First-principles data

surface reaction Mo(NH)Cl2(ads) → Mo(NH)Cl(ads) + Cl(ads) on the Mo/N-terminated (001) plane of β-Mo2N by harmonic transition-state theory on r2SCAN+rVV10//rev-vdW-DF2 (remark: the same calculation in rev-vdW-DF2 missed its lab check on barriers) => log10 of the forward rate constant in s⁻¹ (200 °C) 12.4, log10 of the forward rate constant in s⁻¹ (300 °C) 12.4, log10 of the forward rate constant in s⁻¹ (400 °C) 12.4, log10 of the backward rate constant in s⁻¹ (300 °C, per site at unit coverages) 9.4